DFT results

At the PBEsol on rescaled r²SCAN geometries level, decohesion at a (0001) layer of gold atoms substituting for ruthenium in Ru (ruthenium) (P6_3/mmc) (gold sheet concentration 3.95/nm², equivalent to 1 in every 4 primitive planar cells, neutral supercell, split at an interlayer distance of 2.13 Å) (remark: the same calculation in r2SCAN missed its lab check) shows an E_seg per Au atom (bulk → relaxed cleavage surface, negative values weaken cohesion) of -1.69 eV and a relative change in relaxed W_sep vs. the pure crystal of -17.6 %. At the LAK with a full core hole on r²SCAN geometries level, an O atom (neighbours Ga at 1.97 Å (which has 4 O), Ga at 1.98 Å (4 O), Zn at 1.99 Å (4 O), In at 2.31 Å (5 O); 1.99 Å from the defect) at an O vacancy (charge +2; the missing O was bonded to 1 Ga and 3 Zn; nearest metals Zn at 1.7 Å, Zn at 2.4 Å, Ga at 2.4 Å, Zn at 3.0 Å and Ga at 3.3 Å) in a-InGaZnO (In:Ga:Zn = 1:1:2) (1 eV broadening, energies calibrated against the measured ZnO peak) (remark: such values missed their lab check; a learned potential made the glass; includes a lasting rearrangement of the glass) shows an oxygen K-edge XAS onset (0.25 Mb cross-section threshold) of 531.89 eV, an O K-edge XAS centroid (528–548 eV) of 538.80 eV, a photon energy of the 1st of 4 absorption maxima at the oxygen K edge of 534.2 eV, an O K-edge absorption peak energy (2nd of 4 peaks) of 538.1 eV, an energy position of peak 3 of 4 in the O K-edge absorption spectrum of 541.8 eV and an O K-edge XAS peak position (4th of 4 peaks) of 545.3 eV.